Calculated properties

SiH3(NMe2) adsorbed on α-quartz SiO2(0001) with 9.7 geminal silanols per nm², adsorbed as the whole molecule, 0.70 per square nanometre by r2SCAN+rVV10 => net Bader charge on the adsorbate 0.10 e, vacuum level shift on adsorption -0.55 eV
Ir2 cluster on Ir(111), before reaction with the surface by PBEsol (remark: the same calculation in r2SCAN+rVV10 missed its lab check) => energy of the heaped or upright form less the flat-lying form 2.42 eV
gas-phase reaction Si2Cl6 + HF → SiFCl3 + SiHCl3 by PBE0-D3(BJ) => magnitude of the transition state's imaginary frequency 1103 cm-1, F-H distance in the transition state (breaking bond) 1.162 Å, Si-Si distance in the transition state (breaking bond) 2.717 Å, Si-H distance in the transition state (forming bond) 1.806 Å, Si-F distance in the transition state (forming bond) 1.881 Å
orthorhombic titanium monosilicide (No. 62), (210) surface, outer planes as cut: Si2/Si2/Ti2/Ti2 at depths of 0.0/1.6/1.8/2.3 Å, axes: 6.5 × 3.6 × 5.0 Å by optB88-vdW//rev-vdW-DF2 (remark: not checked against measurements) => surface energy (at mid-range chemical potentials) 2.06 J/m²
non-crystalline In–Ga–Zn oxide with [In]:[Ga]:[Zn] = 1:1:4, O atom (bonded to 2 In and 2 Zn at 1.99 to 2.18 Å), melt-quench model no. 4, without defects by r2SCAN with semicore states (remark: such values missed their lab check; a learned potential made the glass; the sign means little, as η is near 1) => quadrupole coupling C_Q of ¹⁷O -2.03 MHz
rutile TiO2 codoped with 2 In_Ti and 1 W_Ti per 8 f.u., lowest-energy ordering found, stress-free Imm2 structure, ideal rutile setting with a ≤ b by LDA (remark: not checked against measurements; the cell is polar, so this may be a frozen ferroelectric's response; undoped rutile TiO2 comes out much too soft; includes local shifts around the defects) => ionic polarization from formal charges 13.0 μC/cm²
copper on Al sites in the Al3Sc(111) / Ta-terminated WC-type TaN(0001) coincidence interface, solute coverage 1 atom per 0.87 nm², 1:4 coincidence cell, 0° rotation, TaN strained -1.6% and -1.6% by r2SCAN (remark: not checked against measurements; an idealized interface, with no sites tried inside the TaN) => segregation energy from a substitutional site in bulk Al3Sc (negative if bound) (most stable site) 0.29 eV
amorphous InGaZnO4, O atom (bonded to 1 In and 2 Ga; to 2 In and 2 Ga without the defect; 3.62 Å from the defect) at interstitial H (charge +1; as a hydroxyl; nearest metals Zn at 2.2 Å, Zn at 2.4 Å, Zn at 2.7 Å, In at 2.7 Å and In at 2.9 Å) by LAK on r2SCAN geometries (remark: such values missed their lab check; a learned potential made the glass) => quadrupole coupling C_Q of ¹⁷O -3.14 MHz
wurtzite AlN (P63mc), Br on N's site, charge +2, no free-carrier scattering, 1e20 defects/cm³, averaged over directions by HSE06 (partly with r2SCAN force constants) + T-matrix and Boltzmann transport (remark: the same calculation in r2SCAN missed its lab check on dopants that give free carriers; the defect's scattering is probably a little low) => reduction of the lattice thermal conductivity at 300 K 63 %, added thermal resistivity at 300 K 5.1 m K/kW
third transition state in the aqueous cleavage of the Si-N bond of Si(NH2)2F-NHSiH3 (a cluster model of silicon nitride) by water (helped by acetic acid), 3 further explicit waters, etchant at 1 mol/L, associative path; at this point: H transfer by ωB97M-V/SMD//B3LYP-D4 => Si-N Wiberg bond order (bond to the leaving group) 0.61, intrinsic atomic orbital charge on the central Si 1.83 e, intrinsic atomic orbital charge on the leaving N -1.06 e
reaction SiH2OCH(CH2N(CH3)2)(CH3)* → dmap* + SiH2* on Ni/Si-terminated NiSi(010) (axes b < a < c), dmap: 1-dimethylamino-2-propoxide by rev-vdW-DF2 (remark: this method missed its lab check) => activation barrier from the adsorbed reactant 0.04 eV
orthorhombic Hf0.5Zr0.5O2 between TiN(111) electrodes with 5.6 more O per nm², N atom (bonded to 6 Ti at 2.04 to 2.10 Å; 3.0 Å from the defect's centre; 1.1 Å into the electrode from the electrode's outer plane that the polarization points towards) at O on N's site (1.1 Å into the electrode from the electrode's outer plane that the polarization points towards) in a stack by LAK ΔSCF on r2SCAN geometries (remark: atoms' shifts narrowly missed their lab check; one small model of the interface; the oxide has a head-to-head domain wall) => core-level N 1s binding energy (from the Fermi level, calibrated to one measured line) 397.75 eV, core-level N 1s binding-energy shift (relative to the mean line inside the electrode without the defect) 0.85 eV
β-Ga2O3(100) slab in vacuum (6 cation layers, bulk space group C2/m), 4 H2O adsorbed per side per 35 Å², (2×1) surface unit cell, indices of the 12.2 × 3.0 × 5.8 Å bulk cell by PBEsol on r2SCAN+rVV10 geometries (remark: not checked against measurements; some molecules are loosely bound and turn easily; sensitive to the arrangement of H) => magnitude of the difference between its faces' vacuum levels 0.01 eV
non-crystalline In–Ga–Zn oxide with [In]:[Ga]:[Zn] = 2:3:1, Ga atom (with a share of the trapped electrons; neighbours O at 1.86, 1.92 and 1.94 Å; nearest metal In at 2.70 Å; 3.41 Å from the defect) at interstitial H (charge -1; as a hydroxyl; nearest metals Zn at 2.5 Å, Ga at 2.6 Å, In at 2.8 Å, In at 2.9 Å and In at 3.0 Å) by r2SCAN (remark: not checked against measurements; a learned potential made the glass; metals trap two of the electrons, and in HSE06 such forms are almost never as stable as charge +1; includes a lasting rearrangement of the glass; without the cell's charged background, about 0.2 eV higher per unit of positive charge; with the core hole its sign may differ) => initial-state Ga 1s binding-energy shift (relative to its element's mean in the defect-free film) -0.14 eV, initial-state Ga 1s binding-energy shift (relative to the same atom without the defect) 0.03 eV
monoclinic (P21/c) ZrO2 with La on 3.12% of the cation sites, Y on 3.12% of the cation sites and compensating vacancies on 1.56% of the O sites, stress-free, one quasi-random Zr30LaYO63 cell by HSE06 (remark: not checked against measurements) => mean optical permittivity 4.46
gas-phase reaction Nb3F15 → 3 NbF5 by optB88-vdW//PBE0-D3(BJ) (remark: not checked against measurements) => dissociation enthalpy at 298 K 161.3 kJ/mol